{"compound": "TaTi2InB", "space_group": "P4/mmm", "method": "DFT-HSE06", "elastic tensor component C33 [GPa]": 369.8, "elastic tensor component C44 [GPa]": 73.24, "Hill-averaged Poisson ratio": 0.244, "polycrystalline longitudinal sound velocity [km s⁻¹]": 5.907, "transverse acoustic velocity vT in polycrystalline form [km s⁻¹]": 3.435, "elastic Debye temperature θD [K]": 449.0}
{"compound": "cesium calcium arsenide CsCaAs", "space_group": "P4/nmm, no. 129", "method": "BEEF-vdW", "elastic tensor component C33 [GPa]": 25.75, "elastic tensor component C44 [GPa]": 6.25, "Hill-averaged Poisson ratio": 0.262, "polycrystalline longitudinal sound velocity [km s⁻¹]": 2.999, "transverse acoustic velocity vT in polycrystalline form [km s⁻¹]": 1.704, "elastic Debye temperature θD [K]": 166.8}
{"compound": "CaAs2S4", "space_group": "R-3m, no. 166", "method": "rev-vdW-DF2", "elastic tensor component C33 [GPa]": 47.11, "elastic tensor component C44 [GPa]": 24.19, "Hill-averaged Poisson ratio": 0.235}
{"compound": "intermetallic HfPt2Zn", "space_group": "P4/mmm, no. 123", "method": "DFT-PBEsol", "elastic tensor component C33 [GPa]": 298.4, "elastic tensor component C44 [GPa]": 59.08, "Drude ħω_p (rms average over x, y and z) [eV]": 4.976, "Drude ħω_p (ab-plane component) [eV]": 2.703, "c-axis Drude plasma frequency [eV]": 7.724, "orientation-averaged ρλ product [10⁻¹⁶ Ω m²]": 11.89}